First-principles data

compound, space group, case, functional, remark, result
cubic CrF6La, Fm-3m, "(001) facet, film 4.2 angstroms in thickness", r²SCAN, -, conduction band minimum below the vacuum level 3.70 eV
rhombohedral As2Cs4Ni, R-3m, -, WC, doubtful: the result may have an error that comes from the set-up or the analysis, calculated widest DOS gap near the Fermi level E_F 0.411 eV
trigonal Ba2Ge3Mg6, P31m, "neutral Ba monovacancy, cell size N_atoms = 33", HSE06, -, density of states N(E) averaged over approximately E_F ± 0.4 eV 0.307 states/eV per atom
tetragonal Ag2Au2La, I4/mmm, "(101) facet, film 11.5 angstroms in thickness", LDA, -, density of states N(E) averaged over approximately E_F ± 0.2 eV 0.467 states/eV per atom